First-principles data

MACE-MPA-0 (machine-learned potential) gives SrPbZrNbO6 (P2/m) (remark: doubtful: the cell and its end members may not have kept one structure) a formation energy referenced to the P4/m phases of Sr2ZrNbO6 and Pb2ZrNbO6 of -3.293 meV per atom.
rev-vdW-DF2 predicts that a neutral Co-on-Si antisite (10-fold site) in CoNiSi4 (R-3m) (24-atom cell) has a N(E) within ~0.4 eV of EF of 0.362 states/eV per atom, an electron spin polarization in an energy window around EF of -6.16 %, a net spin magnetisation per cell of 1.49 μB and a largest atomic spin magnetic moment of 1.039 μB.
LDA predicts that CrW (Pm-3m) (remark: doubtful) has a theoretical E_gap of 0.00 eV.
SevenNet-l3i5 (machine-learned potential) gives the (100) surface of theta-alumina (5.8 Å film) a surface energy of 0.59 J m-2. Experimentally, Al2O3 (phase not stated) has a mean surface energy of 0.905 J/m² (face).